Calculated properties

We ran r2SCAN on the (10-10) face of trigonal LaScRh2Ga2 in P-3m1 (outermost layer half a plane of LaSc, subsurface RhGa) and found that its surface relaxation Δz of the outer Sc atoms (relative to the slab center, outward positive) is -0.22 Å and its surface relaxation Δz of the outer La atoms (relative to the slab center, outward positive) is -0.46 Å.
When the (110) surface of Ag2SnTeS2 in Cmc21 (ending in AgSnTeS over Ag) is calculated with r2SCAN+rVV10, the surface relaxation Δz of the outer Sn atoms (relative to the slab center, outward positive) is -0.56 Å, the surface relaxation Δz of the outer Te atoms (relative to the slab center, outward positive) is 0.50 Å, the surface relaxation Δz of the outer Ag atoms (relative to the slab center, outward positive) is -0.73 Å and the surface relaxation Δz of the outer S atoms (relative to the slab center, outward positive) is -0.08 Å.
When the (1 1 0) face of cubic TiFeIrIn in F-43m (outermost layer TiFeIrIn, subsurface TiFeIrIn) is calculated with r2SCAN, the surface relaxation Δz of the outer Fe atoms (relative to the slab center, outward positive) is -0.14 Å, the surface relaxation Δz of the outer Ir atoms (relative to the slab center, outward positive) is -0.17 Å, the surface relaxation Δz of the outer Ti atoms (relative to the slab center, outward positive) is -0.15 Å and the surface relaxation Δz of the outer In atoms (relative to the slab center, outward positive) is 0.43 Å.
When the (1 0 0) face of orthorhombic TbZn3 in Pnma (outermost layer TbZn, subsurface Zn) is calculated with r2SCAN, the surface relaxation Δz of the outer Zn atoms (relative to the slab center, outward positive) is -0.12 Å and the surface relaxation Δz of the outer Tb atoms (relative to the slab center, outward positive) is -0.18 Å.